According to GAM, MgHfN₂ in R3̄m, no. 166 has a theoretical minimum direct energy gap of 2.323 eV. According to optB86b-vdW+U, MgV₂O₆ in C2/m, no. 12 (-2.4% [100] uniaxial strain) (remark: doubtful: a label or description may not fit the structure that was computed) has a theoretical minimum direct energy gap of 3.010 eV. At the DD-r2SCANH level, BeZn₃S₄ in P4̄3m, no. 215 shows a theoretical minimum direct energy gap of 4.520 eV. At the WC level, SrTa2O6 in P4/mmm shows a theoretical minimum direct energy gap of 2.700 eV. As measured, SrTa2O6 (orthorhombic, Pnma) has a band gap of 4.4 eV. At the PBEsol level, SnCd₂Te₃ in Pmn2₁, no. 31 shows a theoretical minimum direct energy gap of 1.172 eV. According to DD-PBE0, SnPt₂S₄Se₂ in P3m1, no. 156 has a theoretical minimum direct energy gap of 1.386 eV. At the r2SCANh level, Li₃BrICl in Cc, no. 9 (biaxially strained by -0.75% in the (100) plane) shows a theoretical minimum direct energy gap of 5.654 eV. According to HSE06, Ca₂LaNbO₆ in R3, no. 146 (biaxially strained by -2% in the (0001) plane) has a theoretical minimum direct energy gap of 5.414 eV.